[PET-OMAD-S (machine-learned potential)] Sc2Bi2TeSe (P4mm): lowest zone-center optical phonon frequency (negative if imaginary) = 21.56 cm-1
[GGA-PBEsol] Ga2Ag3Ni3 (Pmmm, No. 47): lowest zone-center optical phonon frequency (negative if imaginary) = 80.43 cm-1
[MACE-MPA-0 (machine-learned potential)] Pt4Si (P4/nmm, No. 129): lowest zone-center optical phonon frequency (negative if imaginary) = 46.62 cm-1
[PET-OMAD-S (machine-learned potential)] GaCdPTe (R3m, No. 160): lowest zone-center optical phonon frequency (negative if imaginary) = 44.04 cm-1
[GGA-PBEsol] Al8Co (I4/mmm, No. 139): lowest zone-center optical phonon frequency (negative if imaginary) = 115.5 cm-1
[SevenNet-l3i5 (machine-learned potential)] Pb5Be2S5Se2 (Cm, No. 8): lowest zone-center optical phonon frequency (negative if imaginary) = 25.76 cm-1
[GGA-PBEsol] FePd2Co2 (I4mm, No. 107): lowest zone-center optical phonon frequency (negative if imaginary) = 98.42 cm-1
[LDA] Si (C2/m), +3.6% biaxial strain in the (010) plane, other dimensions held: lowest zone-center optical phonon frequency (negative if imaginary) = 100.6 cm-1
[EAM (force field)] Al3CuCo3 (R3m, No. 160) (remark: doubtful: it relaxed to a cell whose proportions differ from the given one's by over 8%): lowest zone-center optical phonon frequency (negative if imaginary) = 47.17 cm-1
[GGA-PBEsol] CdGa4P4S (R3m): lowest zone-center optical phonon frequency (negative if imaginary) = 41.87 cm-1
[PET-OMAD-S (machine-learned potential)] ZnHf2C (Cmcm, No. 63): lowest zone-center optical phonon frequency (negative if imaginary) = 85.91 cm-1
[Stillinger-Weber (force field)] Hg4Zn3Se2Te5 (R3m): lowest zone-center optical phonon frequency (negative if imaginary) = 19.15 cm-1
[PET-OMAD-S+D3(BJ) (machine-learned potential)] Ga4Te2SeS (R3m): lowest zone-center optical phonon frequency (negative if imaginary) = 26.16 cm-1
[GGA-PBEsol] K2RbFrCl4 (P2/m, No. 10): lowest zone-center optical phonon frequency (negative if imaginary) = 37.15 cm-1, average electronic part of the relative permittivity = 2.473, strong-absorption onset (α = 10 μm⁻¹) = 5.729 eV, 589 nm reflectivity = 6.510 %, real refractive index (589 nm) = 1.685, k (589 nm) = 0.000
[EAM (force field)] CoMoTaTi (F-43m, No. 216): lowest zone-center optical phonon frequency (negative if imaginary) = 156.3 cm-1
[SevenNet-0 (machine-learned potential)] PbMn3Ge2 (P6/mmm, No. 191): lowest zone-center optical phonon frequency (negative if imaginary) = 32.54 cm-1
[GGA-PBEsol] Co2V (Immm, No. 71): lowest zone-center optical phonon frequency (negative if imaginary) = 161.8 cm-1
[SevenNet-0 (machine-learned potential)] Fe4USi4 (I4/m, No. 87) (remark: not the ground state): lowest zone-center optical phonon frequency (negative if imaginary) = 71.87 cm-1
[SevenNet-0 (machine-learned potential)] Ru2ScGeSi (I4mm, No. 107): lowest zone-center optical phonon frequency (negative if imaginary) = 83.84 cm-1
[PET-OMat-S+D3(BJ) (machine-learned potential)] CuC4N6 (P4_2/mnm, No. 136): lowest zone-center optical phonon frequency (negative if imaginary) = -25.46 cm-1
[PET-OMat-S (machine-learned potential)] Pt3Cu3Co2 (Pm, No. 6): lowest zone-center optical phonon frequency (negative if imaginary) = 86.68 cm-1
[PET-OMAD-S (machine-learned potential)] HgCd4S4Te (Imm2, No. 44): lowest zone-center optical phonon frequency (negative if imaginary) = 26.38 cm-1
[r2SCAN+D3(BJ)] CO2 (P4_2/mnm, No. 136), at a pressure of 1.5 GPa: lowest zone-center optical phonon frequency (negative if imaginary) = 124.2 cm-1
[rVV10] SiHBr3 (P6_3, No. 173), at a pressure of 2 GPa: lowest zone-center optical phonon frequency (negative if imaginary) = 49.41 cm-1